At the r2SCAN+rVV10 level, HfPd2Hg in P4/nmm shows a G-modulus of 39 GPa and a tensile modulus of 107 GPa.